Simulation summary

According to HSE06 hybrid DFT, a N-on-B antisite in cubic boron nitride (BN) (F-43m) (charge -1, spin 1/2, about Cs symmetry, nucleus: B with 4 N at 1.51 to 1.59 Å, 1.51 Å from the atom with the most spin) has an e²qQ/h for ¹¹B of -0.83 MHz, a η of 0.14, an atomic spin population (Voronoi partitioning) of -0.004 electrons, a s-projected spin magnetization within the atom's PAW sphere of -0.001 electrons and a l = 1 component of the spin population in the atom's PAW sphere of -0.006 electrons.